Calculated properties

[r2SCAN] Ni3Bi2As2 in P-3m1, #164: magnetization M = 0.00 μ_B/atom
[r2SCAN+rVV10] potassium iodate in P2_13, #198: magnetization M = 0.00 μ_B/atom